DFT results

PdFe2Ti3 (P4/mmm), (1 1 0) surface plane, thickness t = 8.1 Å by r2SCAN+rVV10 -> density of states within about 0.2 eV of the Fermi energy 0.753 states/eV per atom
HfRuCoAl (Imm2) by GGA-PBEsol -> Debye temperature from elastic constants 433.8 K
InZnZr4 (C2/m) by BEEF-vdW (remark: doubtful: it includes the strain energy of another functional's geometry) -> E_form -0.16 eV/atom
ScMoO4F (C2/m), (001) surface, 14.8 Å film by DFT-LDA -> EA 5.46 eV
Zr3S3Se2Te (Cm), sheet, 1 layer by r2SCAN+D3(BJ) -> ionization energy 5.39 eV
Al2Sr3Ge2 (Immm), (0 1 0) surface plane, thickness t = 12.0 Å by HSE -> workfunction 3.35 eV
Cs2GeBr6 (Fm-3m), (1 1 0) surface plane, thickness t = 15.1 Å by HISS+SOC (remark: doubtful: it includes the strain energy of another functional's geometry) -> E_surf 0.09 J/m2
In4PSb3 (R3m), (11-20) surface, 4.5 Å film by r2SCAN+D3(BJ) -> calculated Eg (direct) 1.721 eV
CdZn3Te4 (Pmm2), neutral Te vacancy (next to 2 Cd and 2 Zn), 32-atom cell, from the pure elements by HSE (remark: doubtful: it includes the strain energy of another functional's geometry) -> E_f 2.56 eV
ordered IrGa0.2Al0.8 (P4/mmm), neutral V_Ir (site 2 of 3), supercell size: 40 atoms by EV93 -> density of states within about 0.4 eV of the Fermi energy 0.235 states/eV per atom
Ag2Rh4Sc2B (I4/mmm) by BEEF-vdW -> density of states within about 0.4 eV of the Fermi energy 0.398 states/eV per atom
PtCo3Fe3 (I4mm) by GGA-PBEsol (remark: doubtful: the cells may differ in a second way, such as a distortion that only some of them made, so their differences needn't come from the stated change) -> maximum local spin moment 2.799 μB
AlGa7Se7S (P3m1), Ge_Ga (site 4 of 7), substituted fraction x = 1/21 by B1WC -> maximum local spin moment 0.135 μB
AlNi2Pt3 (Cmmm) by r²SCAN (remark: doubtful) -> mean atomic volume 13.5 Å^3/atom
L12 trinickel aluminide, Nb_Ni, substituted fraction x = 1/24 by GGA-PBEsol -> density of states within about 0.4 eV of the Fermi energy 0.872 states/eV per atom, net magnetic moment of the simulation cell (spin only) 0.000 μB, maximum local spin moment 0.000 μB
Sc2GeTe (R3m), (11-20) surface, 4.0 Å film by HSE -> calculated Eg (direct) 0.513 eV
wolframite-type scandium orthotantalate (P2/c), Mn_Ta, substituted fraction x = 1/8 by vdW-DF-C09 -> net magnetic moment of the simulation cell (spin only) 2 μB, maximum local spin moment 1.883 μB
Cu3AsS4 (P-43m), Si_S, substituted fraction x = 1/16 by GGA-PBEsol -> substitutional energy 1.53 eV
NiFe15 (Pm-3m), Cr_Fe (site 4 of 4), substituted fraction x = 1/30 by r²SCAN (remark: doubtful) -> density of states within about 0.4 eV of the Fermi energy 0.591 states/eV per atom, spin polarization ratio near the Fermi energy -46.37 %, net magnetic moment of the simulation cell (spin only) 74.58 μB, maximum local spin moment 2.971 μB
HgRbCsTe (F-43m), neutral Te_Hg, supercell size: 32 atoms, reference: pure elements by TM (remark: doubtful: it includes the strain energy of another functional's geometry) -> E_f 0.67 eV
NbAg3Se2Te2 (Cmm2), Zn_Ag (site 2 of 2), substituted fraction x = 1/12 by r2SCAN+rVV10 -> calculated largest Eg near the Fermi energy 0.613 eV, calculated energy separation between the highest filled and lowest empty states 0.387 eV
ZnNi2Sc2, (010) slab, around 8 Å in thickness, indices relative to the ordered structure's axes by GGA-PBEsol -> workfunction 4.01 eV
AuY2Mg (P4/mmm), (1 1 0) surface plane, thickness t = 12.9 Å by GGA-PBEsol -> density of states within about 0.2 eV of the Fermi energy 0.979 states/eV per atom
In8PAs7 (Pm), neutral As vacancy (site 5 of 7), 32-atom cell by SCAN+rVV10 -> calculated energy separation between the highest filled and lowest empty states 0.000 eV
RhIr2, (001) slab, ca. 11 Å thick, outermost rhodium exchanged for cobalt by HSEsol (remark: doubtful) -> workfunction 5.15 eV
HfTa4N4 (I4/m) by GGA-PBEsol -> density of states within about 0.4 eV of the Fermi energy 0.404 states/eV per atom
Co3Ir3MoW (P-6m2), neutral V_Co, supercell size: 24 atoms, reference: pure elements by r²SCAN (remark: doubtful) -> E_f 1.85 eV
Pt3Nb2 (Immm) by GGA-PBEsol -> E_form -0.69 eV/atom
V4WIr5 (P4/mmm), (110) surface, 5.8 Å film by r²SCAN -> workfunction 4.89 eV
Mn2Ag2AsS6 (C2/m) by PET-OMat-S (machine-learned potential) (remark: not the ground state; without LO-TO splitting) -> top zone-centre optical mode 379 cm^-1
Cs3RbCd2Pb2 (Pm), In substituting for Pb (site 2 of 2), 1 in 8 by SOGGA -> net magnetic moment of the simulation cell (spin only) 0.999 μB, maximum local spin moment 0.106 μB
CaCo3Ga2 (P6/mmm), Ti substituting for Ca, 1 in 6 by SOGGA -> density of states within about 0.4 eV of the Fermi energy 1.106 states/eV per atom, spin polarization ratio near the Fermi energy -47.86 %, net magnetic moment of the simulation cell (spin only) 11.94 μB, maximum local spin moment 1.000 μB